Within HSEsol+SOC, TiTa2C2 in Immm is found to have an average DOS within approximately ±0.2 eV of the Fermi level of 0.288 states/eV per atom.

NbO2 in Pa-3, no. 205 was studied in MACE-MPA-0 (machine-learned potential), where its minimum optical phonon frequency ω_min at the Γ point (imaginary modes negative) equals -93.50 cm⁻¹.

Within HSE06, Y2MoO6 in I-42m, no. 121 is found to have a computed lowest direct band-gap energy E_dir of 5.366 eV.

TiSiS4 in I41/amd, no. 141 was studied in PBEsol, where its m_e* equals 1.19 m_e.

Within r²SCAN, Sc3InO in Pm-3m is found to have a λ of 0.344 and an electronic mean free path ℓ at 300 K of 4.702 nm.

Na2PbS2 in P-3m1, no. 164 was studied in PET-MAD-S 1.6 (machine-learned potential), where its shear modulus (VRH average) equals 20.62 GPa, its Young's modulus E in the Hill approximation equals 52.79 GPa, its stiffness matrix element C11 equals 67.84 GPa, its stiffness matrix element C12 equals 28.04 GPa, its stiffness matrix element C13 equals 29.02 GPa and its stiffness matrix element C33 equals 53.99 GPa.

KCuI2 in I-42d, no. 122 was studied in mBJ, where its direction-averaged hole mass m_h (harmonic mean) equals 1.836 m_e.

Within PBEsol, Mg2Rh in C2/m is found to have a computed band gap of 0.0 eV.

Rb2KTlI4 in P2/m, no. 10 was studied in MACE-MPA-0 (machine-learned potential), where its minimum optical phonon frequency ω_min at the Γ point (imaginary modes negative) equals 23.19 cm⁻¹.

SrGeNb2O8 in C2/m, no. 12 ((001) biaxial strain, ε = -2%) was studied in PBEsol, where its E(ε) − E(0) equals 4.221 meV atom⁻¹ and its average in-plane normal stress (+ tensile, − compressive) equals -2.244 GPa.

SOCl2 in P21/m, no. 11 was studied in r²SCAN+D3(BJ), where its computed band gap equals 3.6 eV.

Within HSE06, EuC2 in I4/mmm, no. 139 is found to have a largest single-site spin moment (m_max) of 6.808 μB.

AlB7N8 in P3m1, no. 156 ((0001) biaxial strain, ε = -0.5%) was studied in HSE06+BSE, where its binding energy E_b of the lowest-energy direct exciton equals 0.837 eV, its lowest bright exciton energy equals 5.157 eV and its n_BSE(589 nm) equals 2.152.

orthorhombic MgGeN2 in Pna21 was studied in PBEsol, where its static ε_r equals 9.

Within r²SCAN, Rh4Ni in Immm is found to have a formation energy of 0.0 eV/atom.

Fe2PdAl3 in P-3m1, no. 164 was studied in MACE-MPA-0 (machine-learned potential), where its formation energy equals -0.5 eV/atom.